Compound; Space group; Case; Theory; Result
In4AlP4Sb; Imm2; -; PBEsol; "shear modulus (Hill average) 30.10 GPa; Young's modulus (Hill average) 78.09 GPa; Poisson's ratio (Hill average) 0.297; Vickers hardness (empirical estimate) 4.546 GPa; longitudinal speed of sound in a polycrystal 4.712 km/s"
ordered Mg0.2Hg0.8S; P3m1; P3m1 order with 20% unlike pairs; SevenNet-0+D3(BJ) (machine-learned potential); "shear modulus (Hill average) 10.93 GPa; Young's modulus (Hill average) 30.70 GPa; elastic constant C11 68.43 GPa; elastic constant C12 49.60 GPa; elastic constant C13 41.14 GPa; elastic constant C33 81.53 GPa"
ordered ZnSn0.5Si0.5O3; R3; -; SevenNet-0 (machine-learned potential); "shear modulus (Hill average) 91.35 GPa; Young's modulus (Hill average) 237.8 GPa; elastic constant C11 358.4 GPa; elastic constant C12 162.6 GPa; elastic constant C13 122.2 GPa; elastic constant C33 286.0 GPa"
Sn7S2Se2Te3; R-3m; -; MACE-MPA-0 (machine-learned potential); "shear modulus (Hill average) 20.13 GPa; Young's modulus (Hill average) 52.46 GPa; elastic constant C11 70.57 GPa; elastic constant C12 29.09 GPa; elastic constant C13 36.13 GPa; elastic constant C33 56.51 GPa"
Sc4As2SbSe; P2/m; -; PET-OMat-S (machine-learned potential); "shear modulus (Hill average) 46.48 GPa; Young's modulus (Hill average) 116.2 GPa; Poisson's ratio (Hill average) 0.250; longitudinal speed of sound in a polycrystal 5.261 km/s; transverse speed of sound in a polycrystal 3.039 km/s; elastic Debye temperature 359.1 K"
CsIrS2; R3m; -; MACE-MPA-0 (machine-learned potential); "shear modulus (Hill average) 37.62 GPa; Young's modulus (Hill average) 95.32 GPa; elastic constant C11 137.4 GPa; elastic constant C12 46.62 GPa; elastic constant C13 33.34 GPa; elastic constant C33 116.2 GPa"
CuPdTi2; Pm; -; MACE-MPA-0 (machine-learned potential); "shear modulus (Hill average) 31.81 GPa; Young's modulus (Hill average) 88.49 GPa; Poisson's ratio (Hill average) 0.391; longitudinal speed of sound in a polycrystal 4.919 km/s; transverse speed of sound in a polycrystal 2.080 km/s; elastic Debye temperature 283.9 K"
Sc2BiSbTe6; Cm; -; PET-OMat-S+D3(BJ) (machine-learned potential); "shear modulus (Hill average) 24.31 GPa; Young's modulus (Hill average) 60.87 GPa; Poisson's ratio (Hill average) 0.252"